DFT results

- La₅Sb₃ (P6₃/mcm, hexagonal), Sr_{La} defect (8-fold site), 1 in every 20 substituted: r2SCAN density of states within about 0.4 eV of the Fermi level 0.929 states/eV per atom
- LaB6 (Pm-3m): r²SCAN+rVV10 density of states within about 0.4 eV of the Fermi level 0.121 states/eV per atom